Simulation summary

crystal  method  result
TiN on top of InGaP2(110)  r²SCAN  γ_int 1.60 J/m²
Nb3Ir on Ge(110)  r²SCAN  γ_int 0.85 J/m²
Ti2O3(0001) grown on hexagonal La(0001)  r2SCAN+rVV10  work of separation 2.28 J/m²; shortest interatomic distance across the interface 2.34 angstrom; contact potential 0.00 eV
TaB2(10-11) grown on SrAg5(10-10)  r2SCAN+rVV10  work of separation 1.84 J/m²; shortest interatomic distance across the interface 2.47 angstrom; contact potential 1.38 eV